DFT results

## Zn9Ga4Te11 (zinc gallium telluride) in Cm
DFT-r2SCAN results
volume: 28.6 Å³ per atom

## Y3ScSi4O14 in P2
DD-r2SCANH with spin-orbit coupling results
calculated band gap: 8.29 eV

## K2Mo3ReO12 (potassium molybdenum rhenium oxide) in R-3m, spin-orbit: if heavy
the bands' velocities (r2SCAN, with PBEsol's spin-orbit correction) results
plasma energy in r2SCAN, with any correction for spin-orbit coupling: 3.61 eV

## Ti4WO11 (titanium tungsten oxide) in C2
DFT-HSE06 results
calculated least direct gap: 3.94 eV
density: 4.54 g/cm³
energy above competing phases: 22 meV/atom